crystal; space group; method; remark; net spin moment [Bohr magnetons per atom]
Li2MgSiTe4; I-4; r2SCAN meta-GGA; -; 0.0
Cu2OF2; Fddd; HSE06 hybrid DFT; the magnetic order is undecided; 0.0
CeTiN2; C2/m; r2SCAN meta-GGA; the magnetic order is undecided; 0.0
Ga3Rh5O12; R3; r2SCAN meta-GGA; -; 0.0
KSiAsTe; Pca21; r2SCAN meta-GGA; -; 0.0
Pt2GeS6; P-31m; r2SCAN+rVV10; -; 0.0
Cr2O3F; Amm2; r2SCAN meta-GGA; the magnetic order is undecided; 0.8
Mg5ZrAg4In2; P4/mmm; r2SCAN meta-GGA; -; 0.0
CaLaSn6; Fm-3m; r2SCAN meta-GGA; -; 0.0
tantalum oxide dichloride (TaOCl2); C2/m; r2SCAN+rVV10; -; 0.0
Cu12Al4Ge3SiS20; P1; r2SCAN meta-GGA; -; 0.0
Rb3MoO4; P21/c; r2SCAN+U; the magnetic order is undecided; 0.1
ZnGa2GeAs4; I-42m; HSE06+D3; -; 0.0
LaSbS4; Pc; HSE06 hybrid DFT; -; 0.0
Be15AlC8; F-43m; r2SCAN meta-GGA; -; 0.0
NaNbO2; P63/mmc; r2SCAN meta-GGA; -; 0.0
RbLuYSbO6; C2; r2SCAN0; -; 0.0
Na2BiSbSe4; C2; r2SCAN meta-GGA; -; 0.0
HfCuPS; P3m1; r2SCAN meta-GGA; -; 0.0
alpha-PbO2-type iridium dioxide; -; DFT (PBEsol); -; 0.0
Si3O6I; R-3m; r2SCAN+rVV10; -; 0.0
AlMoO3; P63/mmc; r2SCAN+U; -; 0.0
SiB2; P6/mmm; r2SCAN meta-GGA; -; 0.0
BeW3O7; P63; r2SCANh; -; 0.0